Formula, System, Theory, Remark, Result
OH* dissociation to H* and O* on the Al-terminated RuAl(100) surface, -, optB88-vdW//rev-vdW-DF2, the same calculation in rev-vdW-DF2 missed its lab check, activation barrier from the adsorbed reactant 0.99 eV
the reaction CH2* → CH* + H* on N-terminated ε-TaN(10-11), -, optB88-vdW//rev-vdW-DF2, the same calculation in rev-vdW-DF2 missed its lab check, activation barrier from the adsorbed reactant 0.36 eV
the reaction Rh(acac)(cod)* → Rh(cyclo[CH2CH2CHCHCH2CHCHCH])(acac)* + H* on Rh(111) precovered with 10.2 H per nm², "1.57 nm² cell, acac: acetylacetonate, cod: 1,5-cyclooctadiene", rev-vdW-DF2, this method missed its lab check on clean surfaces' barriers, activation barrier from the adsorbed reactant 0.92 eV
IrO(chd)* → IrO* + chd* on the Ir(211) surface, "chd: 1,3-cyclohexadiene", RPBE//rev-vdW-DF2, DFT didn't follow the whole path, activation barrier from the adsorbed reactant 0.09 eV
dissociation of CH₃I* into CH₃* and I* on Si-terminated hexagonal MoSi₂(101̄1), -, optB88-vdW//rev-vdW-DF2, the same calculation in rev-vdW-DF2 missed its lab check, activation barrier from the adsorbed reactant 0.62 eV; energy of the transition state relative to the gas-phase reactant 0.07 eV
CH₂CHCHC* → CHCHCHC* + H* on Si-terminated TiSi(210) (b < c < a), -, optB88-vdW//rev-vdW-DF2, the same calculation in rev-vdW-DF2 missed its lab check, activation barrier from the adsorbed reactant 0.85 eV
SiCl₂CH₃* → CH₃* + SiCl₂* on Ru(0001), -, rev-vdW-DF2, this method missed its lab check, activation barrier from the adsorbed reactant 0.72 eV
reaction AlH₂I(a) → AlH₂(a) + I(a) on Al-terminated γ-TiAl(110), -, RPBE//rev-vdW-DF2, a bond is so stretched that an adsorbate may be little more than its pieces, activation barrier from the adsorbed reactant 0.36 eV
*MoI₂ → *MoI + *I over Mo(111), -, r2SCAN+rVV10//rev-vdW-DF2, the same calculation in rev-vdW-DF2 missed its lab check, activation barrier from the adsorbed reactant 0.44 eV
the reaction Al(Me-amd)I* → Al(Me-amd)* + I* on Al/Ir-terminated IrAl(110), "Me-amd: N,N'-dimethylacetamidinate", rev-vdW-DF2, this method missed its lab check, activation barrier from the adsorbed reactant 0.10 eV
surface reaction Al(N(CH₃)₂)2F(ads) → Al(N(CH₃)₂)2(ads) + F(ads) on Al₃Ta(110) with Al termination, -, optB88-vdW//rev-vdW-DF2, the same calculation in rev-vdW-DF2 missed its lab check; the top lies below the separated reactants or products, activation barrier from the adsorbed reactant 0.80 eV; energy of the transition state relative to the gas-phase reactant -2.31 eV
Si₃H₈* dissociation to SiH₃SiH₂SiH₂* + H* over the Ru/Si-terminated CsCl-type RuSi(110) slab, -, rev-vdW-DF2, this method missed its lab check; an adsorbate has partly split; the surface itself rearranges; it probably has a faster way to split, activation barrier from the adsorbed reactant 0.74 eV
Mo(NH₂)I₃* → MoI₃* + NH₂* on the Mo/N-terminated β-Mo₂N(001) surface, -, r2SCAN+rVV10//rev-vdW-DF2, "the same calculation in rev-vdW-DF2 missed its lab check; the program warned about an electronic state; close to its periodic image, so may depend on the cell's size; further bonds break past the saddle", activation barrier from the adsorbed reactant 1.25 eV
Ni(C₂H₅)Cl* → NiCl* + C₂H₅* on Ni(111), -, rev-vdW-DF2, this method missed its lab check, activation barrier from the adsorbed reactant 0.53 eV
CH₃NH₂* → CH₃NH* + H* on the Si-terminated TaSi₂(101̄2) surface, -, r2SCAN+rVV10//rev-vdW-DF2, the same calculation in rev-vdW-DF2 missed its lab check, activation barrier from the adsorbed reactant 0.96 eV; energy of the transition state relative to the gas-phase reactant -0.17 eV
decomposition of adsorbed Al(C₂H₅)₂Cl to adsorbed Al(C₂H₅)Cl and adsorbed C₂H₅ on Al/Sc-terminated Al₃Sc(111), -, r2SCAN+rVV10//rev-vdW-DF2, the same calculation in rev-vdW-DF2 missed its lab check, activation barrier from the adsorbed reactant 0.47 eV; energy of the transition state relative to the gas-phase reactant -1.27 eV